DFT results

compound; space group; method; remark; result
rock-salt barium monotelluride; Fm-3m; PBE; -; "shear modulus (Hill average) 16.56 GPa; Young's modulus (Hill average) 41.67 GPa; elastic constant C11 67.02 GPa; elastic constant C12 9.58 GPa; elastic constant C44 11.26 GPa"
Ag3ClBr2; P-3m1; RPBE; -; "shear modulus (Hill average) 5.51 GPa; Young's modulus (Hill average) 15.55 GPa; elastic constant C11 35.83 GPa; elastic constant C12 24.68 GPa; elastic constant C13 26.51 GPa"
Ga2ScAlO6; R3; PBE; -; "shear modulus (Hill average) 88.41 GPa; Young's modulus (Hill average) 229.9 GPa; elastic constant C11 348.8 GPa; elastic constant C12 160.2 GPa; elastic constant C13 106.9 GPa"
vacancy-ordered double perovskite cesium hexaiodostannate(IV); -; PBE; doubtful; "shear modulus (Hill average) 3.73 GPa; Young's modulus (Hill average) 10.19 GPa; elastic constant C11 14.18 GPa; elastic constant C12 11.78 GPa; elastic constant C44 7.60 GPa; Poisson's ratio (Hill average) 0.365"
NbZrBSi; R3m; PET-OMat-S (machine-learned potential); -; "shear modulus (Hill average) 73.67 GPa; Young's modulus (Hill average) 190.7 GPa; elastic constant C11 245.0 GPa; elastic constant C12 95.97 GPa; elastic constant C13 119.7 GPa; elastic constant C33 229.5 GPa"
Li2CdSiSe4; I-4; PET-MAD-S 1.6 (machine-learned potential); -; "shear modulus (Hill average) 15.82 GPa; Young's modulus (Hill average) 41.26 GPa; elastic constant C11 49.17 GPa; elastic constant C12 23.66 GPa; elastic constant C13 30.53 GPa; elastic constant C33 49.54 GPa"
Zr2N2ClBr; Pmm2; PET-OMat-S+D3(BJ) (machine-learned potential); -; "shear modulus (Hill average) 30.31 GPa; Young's modulus (Hill average) 73.22 GPa"
InTe (indium(II) telluride); P63/mmc; PET-OMat-S+D3(BJ) (machine-learned potential); -; "shear modulus (Hill average) 12.74 GPa; Young's modulus (Hill average) 32.59 GPa; elastic constant C11 48.83 GPa; elastic constant C12 18.46 GPa; elastic constant C13 12.07 GPa; elastic constant C33 40.59 GPa"